First-principles data

Compound & Symmetry & Theory & Remark & Result & experimental value \\
\hline
tetragonal CaB$_{2}$C$_{2}$ & P4/mbm, no. 127 & the RPA on formation and cohesion (on r2SCAN's orbitals) & - & cohesive energy E$_{coh}$ from ACFDT-RPA 5.78 eV/atom; formation energy E$_{f}$ at the RPA level -0.39 eV/atom & - \\
monoclinic ZnPd$_{7}$Mn$_{13}$ & C2, no. 5 & r2SCAN meta-GGA & - & formation enthalpy -0.36 eV/atom & - \\
Nb3Rh2As2 & P21/m & r2SCAN+rVV10 & - & total magnetic moment per atom 0.00 μB/atom & - \\
HfTiReAu & P4/nmm & r2SCAN meta-GGA & - & volume per atom 17.2 Å³ per atom & - \\
BiSe2 & C2/m & AMSET (on r2SCAN's bands) & - & μ$_{e}$ in the photovoltaic cell 165.3 cm²/Vs; hole mobility (μ$_{h}$) of the cell's absorber 94.4 cm²/Vs & - \\
FePt2Cr2Te4 & P3m1 & r2SCAN meta-GGA & the magnetic order is undecided & largest local moment 3.26 Bohr magnetons; magnetisation μ$_{0M}$ 0.15 T; Fermi-level spin polarization magnitude 51 %; energy advantage of parallel spin alignment over the best alternative arrangement -177 meV per magnetic atom & - \\
tetragonal MnCeCsCl$_{7}$ & P4$_{2}$/mmc, no. 131 & r2SCAN+U & not an altermagnet & current spin polarization along the optimal direction 0.00 %; maximum altermagnetic splitting ΔE$_{max}$ 0.00 eV; average AM spin splitting 0.000 eV & - \\
monoclinic Ga$_{2}$O$_{3}$ & Cc, no. 9 & r2SCAN meta-GGA & - & theoretical density 4.46 g/cm3; E$_{compound}$ − E$_{competing}$ phases 132 meV per atom; cohesive energy 4.80 eV/atom & Ga2O3 (C2/m): cohesive energy 4.94 eV per atom (heats of formation); Ga2O3 (α, R-3c): density 6.44 g/cm³ (X-ray density) \\